DFT results

Within PBEsol, Ba3InO in Pm-3m is found to have a bulk modulus K of 37 GPa.
Within MACE-MPA-0 (machine-learned potential), Au1 Ni1 Sn1 in I4/mmm, no. 139 is found to have a bulk modulus K of 92 GPa.
Al3GaP2AsSb in Pmm2 was studied in PBEsol, where its bulk modulus K equals 72 GPa.
Au2 Ga1 Sr1 in R-3m, no. 166 was studied in PBEsol, where its bulk modulus K equals 62 GPa.
Mo1 Se2 Te2 W1 in P-6m2, no. 187 was studied in r2SCAN+rVV10, where its bulk modulus K equals 46 GPa.
ordered In0.5Ga0.5I3 in C2, no. 5 was studied in rVV10, where its bulk modulus K equals 16 GPa.
Within LDA, Y2CuIn in Fm-3m is found to have a bulk modulus K of 77 GPa.
Within r2SCAN, C2 N1 Ti3 in I4/mmm, no. 139 is found to have a bulk modulus K of 275 GPa.
Al1 Li1 Se2 in P-3m1, no. 164 was studied in PBEsol, where its bulk modulus K equals 54 GPa.
Cr3 Si8 W1 in C222, no. 21 was studied in SevenNet-l3i5 (machine-learned potential), where its bulk modulus K equals 166 GPa.
Within PET-OMat-S (machine-learned potential), Be1 Cd3 Mg2 Te6 in P3m1, no. 156 is found to have a bulk modulus K of 37 GPa.
Se2 Te1 Zn3 in Imm2, no. 44 was studied in B3LYP, where its bulk modulus K equals 50 GPa.
Within Stillinger-Weber (force field), Cd2 Hg4 S3 Se3 in P1, no. 1 is found to have a bulk modulus K of 58 GPa.
Al2SeS in R3m was studied in PBEsol, where its bulk modulus K equals 29 GPa.
Within HSE06, IrSi2 in I4/mcm is found to have a bulk modulus K of 227 GPa.
CaB2O4 in Cccm was studied in PBEsol, where its bulk modulus K equals 113 GPa.